First-principles data

According to r2SCAN, Ta3Mo5 [P4/mmm] has a magnetic moment of 0.00 μB per atom.
According to r²SCAN0, BeZn3Te4 [P-43m] has a magnetic moment of 0.00 μB per atom.